Simulation summary

* Cu2Mo3O12 (copper molybdenum oxide) (space group #167), transition: Curie: HSE06 fit to orders, Monte Carlo TC from Jij fitted to HSE06 energies of spin configurations 30 K